Calculations on Cu1 Ga2 Hf1 (#123) with PBEsol yield an elastic stiffness coefficient c13 of 88.16 GPa, an elastic stiffness coefficient c33 of 219.6 GPa, an elastic stiffness coefficient c44 of 86.30 GPa, a directionally averaged bare plasma frequency of 5.276 eV, a Drude ħω_p (ab-plane component) of 5.021 eV and an unscreened plasma frequency along c of 5.754 eV.
Calculations on Au2 Ir1 Ru1 (#119) with HSE06 yield an elastic stiffness coefficient c13 of 205.3 GPa, an elastic stiffness coefficient c33 of 342.7 GPa, an elastic stiffness coefficient c44 of 58.27 GPa, a ν_H of 0.382, a longitudinal sound velocity v_l (polycrystalline) of 4.233 km s⁻¹ and a v_t (polycrystal) of 1.850 km s⁻¹.
Calculations on Ba3 S2 Se1 (#164) with LDA yield an elastic stiffness coefficient c13 of 36.99 GPa, an elastic stiffness coefficient c33 of 71.54 GPa, an elastic stiffness coefficient c44 of 37.62 GPa, a ν_H of 0.270, a longitudinal sound velocity v_l (polycrystalline) of 4.179 km s⁻¹ and a v_t (polycrystal) of 2.345 km s⁻¹.
Calculations on Ca2 Sr1 Te3 (#164) with PBEsol yield an elastic stiffness coefficient c13 of 27.36 GPa, an elastic stiffness coefficient c33 of 62.32 GPa, an elastic stiffness coefficient c44 of 31.98 GPa, a ν_H of 0.243, a longitudinal sound velocity v_l (polycrystalline) of 3.908 km s⁻¹ and a v_t (polycrystal) of 2.278 km s⁻¹.
With PBEsol, we obtain for AuAlS2 (R-3m) an elastic stiffness coefficient c13 of 55.60 GPa, an elastic stiffness coefficient c33 of 352.1 GPa, an elastic stiffness coefficient c44 of 12.70 GPa, a ν_H of 0.341, a longitudinal sound velocity v_l (polycrystalline) of 4.504 km s⁻¹ and a v_t (polycrystal) of 2.213 km s⁻¹.
With PBEsol, we obtain for Au1 Ba1 H3 (#160) an elastic stiffness coefficient c13 of 15.38 GPa, an elastic stiffness coefficient c33 of 39.07 GPa, an elastic stiffness coefficient c44 of 9.89 GPa, a ν_H of 0.295, a longitudinal sound velocity v_l (polycrystalline) of 2.614 km s⁻¹ and a v_t (polycrystal) of 1.410 km s⁻¹.
Calculations on Co5 Li1 (#123) with PBEsol yield an elastic stiffness coefficient c13 of 95.02 GPa, an elastic stiffness coefficient c33 of 171.8 GPa, an elastic stiffness coefficient c44 of 89.99 GPa, a highest spin magnetic moment among all atomic sites of 1.683 μ_B, a ν_H of 0.276 and a longitudinal sound velocity v_l (polycrystalline) of 5.533 km s⁻¹.
Calculations on Al2 In1 P2 Sb1 (#119) with PBEsol yield an elastic stiffness coefficient c13 of 51.34 GPa, an elastic stiffness coefficient c33 of 98.13 GPa, an elastic stiffness coefficient c44 of 44.57 GPa, a ν_H of 0.279, a calculated Vickers hardness (empirical relation) of 5.248 GPa and a longitudinal sound velocity v_l (polycrystalline) of 5.373 km s⁻¹.